Computed values

Y2PdGe (space group P21/m), (001) facet, 14.5 Å thick film
functional: PET-MAD-S 1.6 (machine-learned potential)
surface energy per unit area: 1.4 J/m^2